Calculations on the reaction Zr(C2H5)Cp2Cl* + H* → ZrCp2Cl* + C2H6* on Al-terminated D023-ZrAl3(110) with rev-vdW-DF2 yield a Zr-C distance in the transition state (breaking bond) of 2.55 Å, a C-H distance in the transition state (forming bond) of 1.49 Å, a magnitude of the transition state's imaginary frequency (rigid slab) of 1054 cm-1, a net Bader charge on the adsorbate in the transition state of -0.58 e and a zero-point correction to the forward barrier of 0.02 eV.